{"formula": "amorphous InGaZnO4", "case": "O atom (bonded to 2 In and 1 Zn at 1.91 to 2.11 Å), defect-free, quenched sample 4", "xc": "LAK on r2SCAN geometries", "remark": "such values missed their lab check; a learned potential made the glass", "quadrupole coupling C_Q of ¹⁷O [MHz]": 3.09}